## LiCu3SeS (P21)
r²SCAN results
density: 4.62 g/cm³
decomposition energy (negative if stable): 79 meV/atom
atomisation energy per atom: 3.56 eV/atom

## Y2NiAl (Amm2)
r²SCAN results
density: 4.80 g/cm³
atomisation energy per atom: 4.48 eV/atom
N(EF): 0.91 per eV per atom

## rhombohedral TlGdTe₂ (R3̄m)
r²SCAN results
density: 7.21 g/cm³
decomposition energy (negative if stable): -60 meV/atom
atomisation energy per atom: 3.90 eV/atom
observed: density = 7.26 g/cm³ (α-NaFeO2 type, X-ray density)

## monoclinic Ac₂CoNpO₆ (P2₁/c)
r²SCAN results
density: 9.40 g/cm³
decomposition energy (negative if stable): 131 meV/atom
atomisation energy per atom: 6.39 eV/atom

## monoclinic VGa₃ (C2/m)
r²SCAN results
density: 7.16 g/cm³
decomposition energy (negative if stable): 108 meV/atom
atomisation energy per atom: 3.42 eV/atom
N(EF): 0.37 per eV per atom

## (CNCl)(CCl4) (P3m1)
r²SCAN+D4 results
density: 1.63 g/cm³

## orthorhombic Ni₂TiO₄ (nickel orthotitanate) (Cmmm)
r²SCAN+U results
density: 5.17 g/cm³

## CaEu3Cl4F4 (P4mm)
r²SCAN results
density: 5.23 g/cm³
decomposition energy (negative if stable): 5 meV/atom
atomisation energy per atom: 4.95 eV/atom